First-principles data

With SOGGA11, we obtain for WCoPt2 (I4/mmm) (spins alternating (110) planes) a net magnetic moment of 0.00 μB/atom. Calculations on Ba2CrNbO6 (Fm-3m) (+1.6% uniaxial strain along [111]) with HSE06 hybrid DFT (remark: not the ground state) yield a net magnetic moment of 0.30 μB/atom.